Within HSE06, tetragonal Bi₂OTe₂ (P4/nmm, No. 129) is found to have a calculated energy band gap of 0.85 eV. Within r2SCAN+rVV10, against HSE06's band edges, Li at the Cd position in monoclinic HgCd₂Se₃ (Cc, No. 9) is found to have a donor depth below Ec of 0.88 eV, an acceptor level above the VBM of 0.05 eV and a depth of the deepest CTL from the closest band edge of 0.05 eV. rhombohedral Hf₂V₃Co(112̄0) surface (R3̄m, No. 166) (spin-restricted) was studied in r²SCAN, where its surface energy per unit area equals 2.65 J m⁻². Within r2SCAN+rVV10, Tb2FeC4 (Ibam) (remark: 4f moments left out) is found to have a net spin moment of 0.00 μB/atom. Within r²SCAN, the (201) surface of Fe2Co5Ga (Pbam) is found to have a surface energy per unit area of 2.23 J m⁻². A F interstitial defect in monoclinic Zn₃Te₂Se (Cc, No. 9) was studied in r2SCAN+rVV10 (remark: may include the filling of a band), where its binding energy of a single interstitial F atom equals 1.81 eV. Ba3In(BO3)3 (R-3) was studied in r²SCAN, where its average volume per atom equals 13.8 Å3/atom. WC-type HfS(0001) surface was studied in r²SCAN, where its electron work function equals 5.02 eV. rhombohedral Ba₂MgB₆O₁₂(011̄2) surface (R3̄, No. 148) was studied in r²SCAN, where its surface energy per unit area equals 0.62 J m⁻². trigonal InSnSe₃ (P3̄1m, No. 162) was studied in r2SCAN+rVV10, where its shear modulus of elasticity equals 12 GPa and its Young's modulus E equals 32 GPa. Within r²SCAN, cubic V₃Te(210) surface (Pm3̄n, No. 223) is found to have an electron work function of 3.97 eV. Within r²SCAN, interstitial Be in YAl3N4 (Cm) is found to have a lattice volume expansion due to a single beryllium interstitial of 17.1 Å3 and a Δμ_tot of the cell upon incorporation of a single Be atom of 1.93 Bohr magnetons.